DFT results

At the DFT-r2SCAN level, TlSc3N2 (P63/mmc) shows a shear modulus of 90 GPa and a Young's modulus of 219 GPa. According to r2SCAN+U, Sr7Cu8PdO16 (C2/m) has a shear modulus of 68 GPa and a Young's modulus of 173 GPa. At the DFT-r2SCAN level, triclinic Ru<sub>8</sub>RhSr<sub>7</sub>F<sub>48</sub> (P1, #1) shows a shear modulus of 18 GPa and a Young's modulus of 44 GPa. At the DFT-r2SCAN level, tetragonal PdMn<sub>3</sub> (P-4m2, #115) shows a shear modulus of 47 GPa and a Young's modulus of 124 GPa. At the r2SCAN+rVV10 level, tetragonal Hg<sub>2</sub>GeSiP<sub>4</sub> (I-4, #82) shows a shear modulus of 43 GPa and a Young's modulus of 109 GPa. At the DFT-r2SCAN level, hexagonal Ni<sub>9</sub>Ca<sub>5</sub>P<sub>7</sub> (P-6, #174) shows a shear modulus of 40 GPa and a Young's modulus of 102 GPa. According to r2SCAN+rVV10, SrMg(CO3)2 (R-3) has a shear modulus of 39 GPa and a Young's modulus of 103 GPa. At the r2SCAN+D4 level, SiSe (Pnma) shows a shear modulus of 18 GPa and a Young's modulus of 44 GPa. At the DFT-r2SCAN level, hexagonal Be<sub>2</sub>Mn (P6<sub>3</sub>/mmc, #194) shows a shear modulus of 154 GPa and a Young's modulus of 309 GPa. At the DFT-PBEsol level, δ′-NbN shows a shear modulus of 212 GPa and a Young's modulus of 527 GPa. In experiments on NbN (hexagonal), the Young's modulus is 480 GPa. In experiments on NbN (phase not stated), the shear modulus is 156 GPa (isotropic average). At the DFT-r2SCAN level, rhombohedral Pt<sub>3</sub>Co<sub>2</sub> (R-3m, #166) shows a shear modulus of 99 GPa and a Young's modulus of 260 GPa. At the DFT-r2SCAN level, tetragonal SnGaCuS<sub>4</sub> (I-4, #82) shows a shear modulus of 26 GPa and a Young's modulus of 65 GPa. At the DFT-PBEsol level, hexagonal Sc<sub>3</sub>O (P6<sub>3</sub>22, #182) shows a shear modulus of 52 GPa and a Young's modulus of 131 GPa. According to r2SCAN+rVV10, monoclinic ZnCa<sub>5</sub>O<sub>6</sub> (C2/m, #12) has a shear modulus of 76 GPa and a Young's modulus of 190 GPa. At the r2SCAN+rVV10 level, monoclinic Pd<sub>5</sub>Te<sub>6</sub> (C2/m, #12) shows a shear modulus of 19 GPa and a Young's modulus of 53 GPa. According to DFT-r2SCAN, SrZn3Ga (I-4m2) has a shear modulus of 31 GPa and a Young's modulus of 79 GPa. At the r2SCAN+rVV10 level, HgMoN2 (P63/mmc) shows a shear modulus of 83 GPa and a Young's modulus of 220 GPa. At the DFT-r2SCAN level, MnP-type MoAs shows a shear modulus of 87 GPa and a Young's modulus of 224 GPa. At the DFT-r2SCAN level, trigonal IrCo<sub>2</sub> (P-3m1, #164) shows a shear modulus of 91 GPa and a Young's modulus of 245 GPa. According to DFT-r2SCAN, Sr2Pd10H (Cmm2) has a shear modulus of 45 GPa and a Young's modulus of 119 GPa. According to DFT-r2SCAN, trigonal HgPt<sub>2</sub>Po<sub>3</sub> (P-3m1, #164) has a shear modulus of 16 GPa and a Young's modulus of 44 GPa. According to DFT-r2SCAN, La6Fe9Al4As (I4/mcm) has a shear modulus of 28 GPa and a Young's modulus of 74 GPa. At the r2SCAN+rVV10 level, hexagonal Nb<sub>3</sub>SbTe<sub>3</sub> (P6<sub>3</sub>/m, #176) shows a shear modulus of 41 GPa and a Young's modulus of 104 GPa. At the DFT-r2SCAN level, orthorhombic PdTbGe (Imm2, #44) shows a shear modulus of 50 GPa and a Young's modulus of 130 GPa.